Q: What does DFT-r2SCAN give for MnTi₃ in Cmcm?
A: The minimum Ti–Mn interatomic distance is 2.71 Å and the shortest Ti–Ti distance is 2.74 Å.

Q: What does r²SCAN+rVV10 give for As₃Ca₃Dy in Cc?
A: The minimum Dy–As interatomic distance is 2.84 Å and the minimum Ca–As interatomic distance is 2.90 Å.

Q: What does DFT-r2SCAN give for Au₅Ba₆P in Immm?
A: The minimum Ba–P interatomic distance is 3.36 Å and the minimum Ba–Au interatomic distance is 3.41 Å.

Task: estimate the r²SCAN+rVV10 result for AuKS₃ in C2/c.
Answer: shortest S–S distance 2.10 Å, minimum Au–S interatomic distance 2.29 Å and minimum K–S interatomic distance 3.14 Å

Task: estimate the DFT-r2SCAN result for Y5Sc4 in Fmmm.
Answer: shortest Sc–Sc distance 3.33 Å, minimum Y–Sc interatomic distance 3.37 Å and shortest Y–Y distance 3.41 Å

Task: estimate the DFT-r2SCAN result for K3Mg20In14 in Pm-3m.
Answer: minimum Mg–In interatomic distance 2.94 Å and minimum K–Mg interatomic distance 3.63 Å

Task: estimate the r²SCAN+rVV10 result for C28H34N4O2 in P-1.
Answer: minimum H–N interatomic distance 1.02 Å, minimum C–H interatomic distance 1.08 Å, minimum C–O interatomic distance 1.24 Å, minimum C–N interatomic distance 1.36 Å and shortest C–C distance 1.38 Å

Task: estimate the DFT-r2SCAN result for TiNbMoMn in F-43m.
Answer: minimum Nb–Mo interatomic distance 2.73 Å, minimum Ti–Mn interatomic distance 2.73 Å and minimum Ti–Mo interatomic distance 2.73 Å

Task: estimate the r²SCAN+U+rVV10 result for Al₂CuO₁₂Se₄ in P2₁/c.
Answer: minimum Se–O interatomic distance 1.67 Å, minimum Al–O interatomic distance 1.84 Å and minimum Cu–O interatomic distance 1.91 Å

Q: What does DFT-r2SCAN give for Cu5Au2Ge in I4/mmm?
A: The shortest Cu–Cu distance is 2.50 Å, the minimum Cu–Ge interatomic distance is 2.50 Å and the minimum Cu–Au interatomic distance is 2.67 Å.

Task: estimate the DFT-r2SCAN result for Ca₅Pd₆Sr in Immm.
Answer: minimum Ca–Pd interatomic distance 2.98 Å and minimum Sr–Pd interatomic distance 3.15 Å

Task: estimate the r²SCAN+U result for CuF₆LiSc in P4₂nm.
Answer: minimum Cu–F interatomic distance 1.92 Å, minimum Li–F interatomic distance 1.98 Å and minimum Sc–F interatomic distance 1.99 Å

Q: What does r²SCAN+U give for K₃O₆Sr₂U in C2/m?
A: The minimum U–O interatomic distance is 2.18 Å, the minimum Sr–O interatomic distance is 2.53 Å and the minimum K–O interatomic distance is 2.73 Å.

Task: estimate the r²SCAN+rVV10 result for YMnInTe3 in P21/m.
Answer: minimum Mn–Te interatomic distance 2.70 Å, minimum Y–Te interatomic distance 3.05 Å and minimum In–Te interatomic distance 3.29 Å

Task: estimate the DFT-r2SCAN result for Ag₂Y in Imma.
Answer: shortest Ag–Ag distance 2.71 Å and minimum Y–Ag interatomic distance 3.10 Å

Task: estimate the DFT-r2SCAN result for Au₂BaSi₂ in Fddd.
Answer: minimum Au–Si interatomic distance 2.47 Å and minimum Ba–Au interatomic distance 3.46 Å